DFT results

Compound & Symmetry & System & Functional & Result & experimental value \\
\hline
trigonal In3Al3P2As4 & P3m1, No. 156 & - & DFT-HSE06 & elastic constant C13 37.46 GPa; elastic constant C33 139.9 GPa; elastic constant C44 32.60 GPa; Poisson's ratio (Voigt–Reuss–Hill average) 0.273; Vickers hardness HV from an empirical formula 5.643 GPa; aggregate compressional wave velocity VP 5.207 km/s & - \\
rhombohedral CsAlC2O6 & R-3, No. 148 & - & DFT-PBEsol & compression modulus 64 GPa & - \\
monoclinic Rb3NaAuICl2 & Pm, No. 6 & +2.25% shear strain between [100] and [010] & PET-OMAD-S (machine-learned potential) & lowest zone-center optical phonon frequency (negative if imaginary) 25.26 cm⁻¹ & - \\
tetragonal V5Fe & P4/mmm, No. 123 & - & MACE-MPA-0 (machine-learned potential) & compression modulus 202 GPa & - \\
rhombohedral ordered Mg0.2Hg0.8S0.8Se0.2 & R3m, No. 160 & +1.6% biaxial strain in the (0001) plane & DFT-PBEsol & lowest zone-center optical phonon frequency (negative if imaginary) 19.24 cm⁻¹ & - \\
Ge3N4 & P31c & -2.4% uniaxial strain along [11-20] & DFT-PBEsol & static relative permittivity 10.0 & Ge3N4 (amorphous): static permittivity = 8 (film, vapor deposited, average over growth temperatures) \\
trigonal ordered Ge0.25Si0.75 & P3m1, No. 156 & - & GFN1-xTB (tight binding) & volume per atom 22.6 Å^3/atom & - \\
RbNaMg2As2 & P4mm & on the lattice of KNaMg2As2 & r²SCAN+D4 & lowest zone-center optical phonon frequency (negative if imaginary) 86.72 cm⁻¹; orientationally averaged electronic relative permittivity εr,∞ 6.356; mean long-wavelength refractive index 2.521 & - \\
tetragonal TiS2 & I4/m, No. 87 & - & DFT-HSE06 & theoretical smallest direct gap 1.106 eV & - \\
monoclinic Li2SnI4 & C2/m, No. 12 & - & SCAN & theoretical smallest direct gap 2.739 eV & - \\
tetragonal ZrTiPd & P4/mmm, No. 123 & - & DFT-HSE06 & E_f -0.52 eV per atom & - \\
monoclinic Ba2Cu3AgO4 & C2/m, No. 12 & - & PET-OMAD-S (machine-learned potential) & volume per atom 16.7 Å^3/atom & - \\